DFT results

Within r2SCAN+SOC, the (100) LaPtAuSi₂ surface (space group P4/nmm) (film thickness 10.8 Å) (remark: doubtful: it includes the strain energy of another functional's geometry) is found to have a surface energy of 1.37 J m⁻².
the (112̄0) Sc₂O surface (space group P3̄m1) (film thickness 6.4 Å) was studied in LDA (remark: doubtful: it includes the strain energy of another functional's geometry), where its surface energy equals 1.64 J m⁻².